crystal  case  functional  remark  isotropic part of the ⁶⁷Zn hyperfine interaction [MHz]  smallest-magnitude principal value of the ⁶⁷Zn hyperfine tensor [MHz]  intermediate-magnitude principal component of the zinc-67 hyperfine interaction [MHz]  ⁶⁷Zn hyperfine principal value (largest in magnitude) [MHz]
amorphous InGaZnO4 generated with a cooling rate of 3 K/ps  Zn atom (neighbours O at 1.91, 1.94, 2.09, 2.17 and 2.29 Å; nearest metal Ga at 2.95 Å; 4.87 Å from the defect) at an O vacancy holding one H (charge 0; as H on metal; the missing O was bonded to 1 In, 1 Ga and 2 Zn; nearest metals Ga at 1.8 Å, Zn at 2.1 Å, In at 2.4 Å, Zn at 2.5 Å and Ga at 3.5 Å)  r2SCAN meta-GGA  not checked against measurements; a learned potential made the glass; it may ionize in a larger cell; the isotropic part lacks core polarization; this form is never the stable one in HSE06  22.2  21.3  21.5  23.7